Computed values

Within DFT (PBEsol), NiIn2 (space group I4/mcm) (on the lattice of IrIn2) is found to have a lowest zone-centre optic mode frequency (negative when imaginary) of 54.12 cm^-1. CoPtCu (space group P4/nmm) was studied in DFT (PBEsol), where its lowest zone-centre optic mode frequency (negative when imaginary) equals 73.11 cm^-1. PtCl3I (space group C2/m) (+2.4% biaxial strain in the (001) plane) was studied in PET-MAD-S 1.6+D3(BJ) (machine-learned potential), where its lowest zone-centre optic mode frequency (negative when imaginary) equals 55.61 cm^-1. Within HISS, Ta2CrIr (space group P4/mmm) is found to have a lowest zone-centre optic mode frequency (negative when imaginary) of 115.7 cm^-1.